With HSE06 on r²SCAN geometries, we obtain for a Ga atom (neighbours O at 1.80, 1.83 and 1.84 Å; nearest metal Ga at 3.06 Å; 1.93 Å from the defect) with the most spin in its sphere at an O vacancy (charge +1; the missing O was bonded to 2 Ga and 1 Zn; nearest metals Ga at 1.8 Å, Ga at 1.9 Å, Zn at 2.1 Å, Ga at 3.2 Å and In at 3.5 Å) in amorphous indium gallium zinc oxide with an atomic ratio of In:Ga:Zn = 10:1:1 (remark: not checked against measurements; a learned potential made the glass; it may ionize in a larger cell; this method's Ga and In couplings were 30 to 70% too small in two measured radicals; the isotropic part lacks core polarization; this form is never the stable one in HSE06) an isotropic hyperfine parameter for ⁶⁹Ga of 709 MHz, a ⁶⁹Ga hyperfine tensor eigenvalue closest to zero of 665 MHz, a principal ⁶⁹Ga HFCC (middle in magnitude) of 668 MHz and a principal ⁶⁹Ga HFCC (largest in magnitude) of 793 MHz.
With DFT (r2SCAN), we obtain for polar orthorhombic (Pca21) ZrO$_2$ with Ga on 6.25% of the cation sites and Nb on 6.25% of the cation sites (0 GPa, Zr$_{28}$Ga$_2$Nb$_2$O$_{64}$ quasirandom supercell, single configuration) (remark: not checked against measurements) a bulk modulus (Voigt–Reuss–Hill average) of 180 GPa and an arithmetic mean of the Voigt and Reuss shear moduli of 94 GPa.